DFT results

Calculations on SnTiBa2O6 (space group Fm-3m, #225) with SevenNet-l3i5 (machine-learned potential) (remark: doubtful: the cell and its end members may not have kept one structure) yield a formation energy referenced to the Pm-3m phases of BaSnO3 and BaTiO3 of -13.50 meV/atom.